Crystal  Symmetry  Method  Result
InAgSr6  C2/m  HISS  electronic density of states near the Fermi level (within about 0.4 eV) 0.788 states/eV per atom
Zn4AuCa5  P4/mmm  HSE  ΔH_f -0.29 eV atom⁻¹